{"formula": "RuCp2 adsorbed on GaN(10-10), with one F on each top Ga and one H on each top N", "case": "coverage 1.01 per nm², intact", "xc": "r2SCAN+rVV10", "remark": "the gap nearly closes, so it's sensitive to the cell and method", "shortest nonbonded distance from adsorbate H to surface Ga [Å]": 2.99, "largest change in Ru-C bond length on adsorption [Å]": -0.014}